First-principles data

[r2SCAN] La3CuO (Pnma): lanthanum 5d density of states at the Fermi energy per eV per lanthanum atom = 0.79, lanthanum 4f density of states at the Fermi energy per eV per lanthanum atom = 0.078, copper 3d density of states at the Fermi energy per eV per copper atom = 0.096, oxygen 2p density of states at the Fermi energy per eV per oxygen atom = 0.030
[r2SCAN] LaFe₂Al₉ (I4₁/amd): ΔE_f = -0.29 eV atom⁻¹
[r2SCAN] Sr₄Pd₃Au (Pmm2): ΔE_f = -0.67 eV atom⁻¹
[r2SCAN+rVV10] Tl3Bi2InS6 (C2/m): 5s orbital population per In atom (occupied states) = 0.9, DOS-weighted average of E − E_VBM over occupied In 5s states = -6.18 eV, 5p orbital population per In atom (occupied states) = 1.6, 3p orbital population per S atom (occupied states) = 4.6, DOS-weighted average of E − E_VBM over occupied S 3p states = -2.43 eV